Simulation summary

TiGeTe (P4/nmm) (same cell size and shape as HfGeTe) was studied in MACE-MPA-0 (machine-learned potential) (remark: without LO-TO splitting), where its highest phonon wavenumber at q = 0 (without LO–TO splitting) equals 221 cm^-1.
Within rVV10, ZrSnS₂Te₂ (P3m1) is found to have a unit-cell parameter a of 3.913 Å, a c-axis length of 12.68 Å, a mass density of 5.227 g/cc, an avg. NN distance rNN of 2.744 Å, a shortest Sn nearest-neighbour distance of 2.682 Å and a first-shell Sn bond distance (max.) of 2.975 Å.
SrHg3Ga (I4mm) (+1.5% uniaxial strain along [100]) was studied in HSEsol, where its mean density of states in a window of roughly ±0.2 eV centred on EF equals 0.368 states/eV per atom, its energy relative to the unstrained structure equals 1.086 meV per atom and its uniaxial stress (+ tensile, − compressive) equals 0.858 GPa.
Within optB88-vdW+U, PdFeOTe (P4/nmm) is found to have a net spin moment of 1.03 Bohr magnetons per atom.
Within HSE06, Ti2ZnN (R-3m) (remark: doubtful: it includes the strain energy of another functional's geometry) is found to have a formation enthalpy of -1.10 eV/atom.
MgY₂SiO₆ (I4/m) was studied in r2SCAN, where its calculated energy gap equals 4.19 eV.
Na2Hf2O5 (C2/m) was studied in PBEsol, where its εs equals 9.4.
Within r2SCAN, ScGa2AlN4 (Pmm2) (+1% uniaxial strain along [100]) is found to have a V/N of 11.9 Å^3/atom.
BiScSb₂S₆ (R3m) was studied in r²SCAN+D3(BJ), where its softest optical mode frequency at q = 0 (negative if unstable) equals 19.22 cm^-1.
Within r2SCAN, Ni₂AgZn (P4/mmm) (pressure: 6 GPa) (remark: without LO-TO splitting) is found to have a highest phonon wavenumber at q = 0 (without LO–TO splitting) of 266 cm^-1.
Within SevenNet-0 (machine-learned potential), SnGe3C2 (Cm) (at 4 GPa) (remark: doubtful: it relaxed to a cell whose proportions differ from the given one's by over 8%; without LO-TO splitting) is found to have a highest phonon wavenumber at q = 0 (without LO–TO splitting) of 1056 cm^-1.
Within PBEsol, SrOsRuO₆ (P312) (remark: doubtful: the cells may be in different spin or electronic states, so their differences needn't come from the stated change; without LO-TO splitting) is found to have a highest phonon wavenumber at q = 0 (without LO–TO splitting) of 678 cm^-1.
Within PBEsol, LiYTe2 (I41/amd) is found to have an electron effective mass m* of 0.31 mₑ.
TaIr₅ (Cmmm) was studied in PBEsol, where its V/N equals 14.5 Å^3/atom.
GaAl3P3Sb (Pmm2) was studied in GW (G0W0@r²SCAN), where its calculated energy gap equals 1.57 eV.
Within HSE06, Ti₂NiSi₂ (P4/mbm) is found to have a softest optical mode frequency at q = 0 (negative if unstable) of 144.2 cm^-1.
Within SevenNet-l3i5 (machine-learned potential), La4SnGe3 (Cm) is found to have a formation enthalpy of -0.83 eV/atom.
Within HSE06, GePb₂Si₂C₄Sn (P1) is found to have a softest optical mode frequency at q = 0 (negative if unstable) of 91.79 cm^-1.
Within AM05, Hf2CrN3 (Immm) (+0.75% biaxial strain in the (001) plane) is found to have a net spin moment of 0.39 Bohr magnetons per atom.
K₂TeSOF₄ (Cm) (same cell size and shape as Rb₂TeSOF₄) was studied in OFR2, where its calculated energy gap equals 2.04 eV.
Ga₂AlP₂As (P3̄m1) was studied in PBEsol, where its elastic modulus C33 equals 138.1 GPa, its elastic modulus C44 equals 43.76 GPa, its direction-averaged ωp equals 6.303 eV, its Drude plasma frequency for light polarized in the basal plane equals 6.250 eV, its Drude plasma frequency for light polarized along c equals 6.408 eV and its directionally averaged resistivity–mean free path product equals 10.67 10⁻¹⁶ Ω m².
Within r2SCAN, Ca₃Cd₂Cu₂As₄ (P3̄m1) (under biaxial strain of -0.75% in the (112̄0) plane) is found to have an ε⊥ (normal to the (112̄0) plane) of 0.412 %.
Within HSE06, YNiB2 (Amm2) is found to have a K0 of 135 GPa.
Within GW (G0W0@r²SCAN), gallium(III) chloride (P1̄) is found to have a calculated minimum direct band gap of 7.433 eV.
Within PBE0+SOC, GaInAsSb (P3m1) (-0.75% biaxial strain in the (11-20) plane) is found to have an energy relative to the unstrained structure of 1.370 meV per atom and an average in-plane stress (σxx + σyy)/2 (tensile > 0) of -0.994 GPa.
Within LDA, SrZnGa2O5 (C2) is found to have a mh* (harmonic average over directions) of 2.352 mₑ.
Within PBEsol+DMFT, ScHfRuPt (F4̄3m) is found to have a maximum dynamically screened moment of a d shell in the paramagnetic state of 0.109 Bohr magnetons, a max. instantaneous d moment of 1.466 Bohr magnetons and a quasiparticle mass enhancement 1/Z of 1.062.
Ca₂SiAl (Cmcm) (same cell size and shape as Ca₂GaAl) was studied in PBEsol, where its mean density of states in a window of roughly ±0.2 eV centred on EF equals 0.560 states/eV per atom.
Within HSE06, inverse spinel magnesium orthostannate (Imma) (remark: doubtful: it includes the strain energy of another functional's geometry) is found to have a formation enthalpy of -2.38 eV/atom.
Cs₂ZnGeTe₄ (I4̄2m) was studied in HSE06, where its softest optical mode frequency at q = 0 (negative if unstable) equals 33.64 cm^-1.
Within PET-OMat-S+D3(BJ) (machine-learned potential), AlB₄N₅ (R3m) (under biaxial strain of +1% in the (0001) plane) is found to have a directionally averaged lattice thermal conductivity κL at 300 K of 167.9 W/m-K, a lattice contribution to the thermal conductivity normal to the c axis at 300 K of 216.3 W/m-K and a direction-averaged lattice contribution to the thermal conductivity at 300 K with every element isotopically pure of 200.8 W/m-K.
VMnAl₂ (F4̄3m) (ε_[110] = -2%, uniaxial) was studied in PET-OMat-S (machine-learned potential) (remark: without LO-TO splitting), where its highest phonon wavenumber at q = 0 (without LO–TO splitting) equals 404 cm^-1.